Compound & Space group & Functional & Remark & Result \\
\hline
P-3m1 Sb2Te(0001) on Pnma BiF3(100) & - & r²SCAN+rVV10 & this method failed a lab check: work of separation & ideal work of separation (W$_{sep}$) 0.338 J m-2 \\
monoclinic MnPS$_{3}$(001)/cubic ZnGa$_{2}$O$_{4}$(111) heterojunction & - & r²SCAN+rVV10 with HSE06 band edges & - & valence band offset ΔE$_{v}$ (positive if lower in ZnGa$_{2}$O$_{4}$) -1.11 eV; conduction band offset ΔE$_{c}$ (positive if lower in ZnGa$_{2}$O$_{4}$) -2.54 eV \\
cubic BaSnO$_{3}$(100) deposited on cubic Mg$_{3}$NF$_{3}$(100) & - & r²SCAN+rVV10 & - & ideal work of separation (W$_{sep}$) 3.34 J m-2; minimum distance across the interface d$_{min}$ 2.06 Å; interface dipole potential 0.682 eV \\
Er deposited on BAs(001) & - & DFT (r2SCAN) & - & energy per unit interface area -1.57 J m-2 \\
Pm-3m CuAu3(100) on P41212 TeO2(100) & - & r²SCAN+rVV10 & - & minimum distance across the interface d$_{min}$ 1.92 Å; interface dipole potential 0.729 eV \\
P63/mmc Mg(10-11) on Pm-3m RuAl(110) & - & r²SCAN+rVV10 & - & ideal work of separation (W$_{sep}$) 2.76 J m-2; minimum distance across the interface d$_{min}$ 2.59 Å; work function of Mg minus that of RuAl -0.988 eV \\
trigonal Ge$_{2}$Sb$_{2}$Te$_{5}$(0001)/α-Bi$_{2}$Ti$_{4}$O$_{11}$(100) heterojunction & - & r²SCAN+rVV10 with HSE06 band edges & - & valence band offset ΔE$_{v}$ (positive if lower in Bi$_{2}$Ti$_{4}$O$_{11}$) 1.99 eV; conduction band offset ΔE$_{c}$ (positive if lower in Bi$_{2}$Ti$_{4}$O$_{11}$) -1.23 eV \\
body-centered tetragonal In(110) deposited on L12 VRh$_{3}$(100) & - & r²SCAN+rVV10 & - & ideal work of separation (W$_{sep}$) 3.25 J m-2; minimum distance across the interface d$_{min}$ 2.66 Å; work function of In minus that of VRh$_{3}$ -0.587 eV \\
pyrochlore Bi$_{2}$Ru$_{2}$O$_{7}$(111) deposited on tetragonal TiAl(101) & - & r²SCAN+rVV10 & - & ideal work of separation (W$_{sep}$) 4.46 J m-2; minimum distance across the interface d$_{min}$ 1.75 Å; work function of Bi$_{2}$Ru$_{2}$O$_{7}$ minus that of TiAl 0.656 eV \\
Ir on Ga2AsSb(110) & - & r²SCAN with HSE06 band edges & this method failed a lab check: a barrier's change between two contacts on one III–V crystal; this method failed a lab check: a barrier's change between two nitrides or other such compounds on Si or Ge & Schottky barrier Φ$_{n}$ 0.0749 eV; Schottky barrier Φ$_{p}$ 0.337 eV \\
AuMg/ZrO$_{2}$ interface & - & r²SCAN with HSE06 band edges & a learned potential made the glass; doubtful & Schottky barrier Φ$_{p}$ 4.30 eV \\
Cmce CoGe2(201) on Fm-3m Ir(100), fit 3 & - & r²SCAN+rVV10 & - & ideal work of separation (W$_{sep}$) 4.52 J m-2; minimum distance across the interface d$_{min}$ 2.42 Å; work function of CoGe$_{2}$ minus that of Ir -0.866 eV \\
cubic NbN(100) deposited on cubic HfO$_{2}$(111) & - & r²SCAN+rVV10 & - & minimum distance across the interface d$_{min}$ 2.11 Å; interface dipole potential 0.0189 eV \\
fcc Au(111) deposited on cubic Cu$_{3}$VS$_{4}$(110) & - & r²SCAN+rVV10 & this method failed a lab check: work of separation & ideal work of separation (W$_{sep}$) 1.02 J m-2 \\
I4/mmm TiAl3(001) on P4/nmm TmOI(001) & - & r²SCAN+rVV10 & - & minimum distance across the interface d$_{min}$ 2.95 Å; interface dipole potential 1.03 eV \\
lead metaantimonate & No. 162 & DFT (r2SCAN) & - & bulk modulus B$_{0}$ 106 GPa \\
fcc Pt(100) deposited on tetragonal YSi$_{2}$(001), coincidence cell 2 & - & r²SCAN+rVV10 & - & ideal work of separation (W$_{sep}$) 5.23 J m-2; minimum distance across the interface d$_{min}$ 2.29 Å; work function of Pt minus that of YSi$_{2}$ 1.30 eV \\
SrAs2P & C2/m & DFT (r2SCAN) & - & bulk modulus B$_{0}$ 46 GPa \\
cubic KBr(100) deposited on anti-Ruddlesden–Popper Ca$_{4}$Bi$_{2}$O(001), coincidence cell 2 & - & r²SCAN+rVV10 & - & ideal work of separation (W$_{sep}$) 0.403 J m-2; minimum distance across the interface d$_{min}$ 2.98 Å; interface dipole potential -1.69 eV \\
monolayer GaTe stacked on monolayer Mo$_{0.75}$W$_{0.25}$Te$_{2}$ & - & r²SCAN+rVV10 with HSE06 band edges & - & conduction band offset ΔE$_{c}$ (positive if lower in Mo$_{0.75}$W$_{0.25}$Te$_{2}$) 0.124 eV \\
monoclinic niobium ditelluride & - & r²SCAN+rVV10 & - & formation enthalpy -0.5 eV atom⁻¹ \\
Pm-3m SrTl(110) on F-43m BeTe(110) & - & r²SCAN+rVV10 & - & minimum distance across the interface d$_{min}$ 3.19 Å; interface dipole potential -1.00 eV \\
orthorhombic SrZrO$_{3}$(001)/tetragonal AgInS$_{2}$(110) heterojunction & - & r²SCAN+rVV10 with HSE06 band edges & - & valence band offset ΔE$_{v}$ (positive if lower in AgInS$_{2}$) -1.86 eV; conduction band offset ΔE$_{c}$ (positive if lower in AgInS$_{2}$) 1.99 eV \\
Pm-3m Cu3Au(100) on Pnma TiSi(001) & - & r²SCAN+rVV10 & - & ideal work of separation (W$_{sep}$) 3.27 J m-2; minimum distance across the interface d$_{min}$ 2.22 Å; work function of Cu$_{3}$Au minus that of TiSi 0.599 eV \\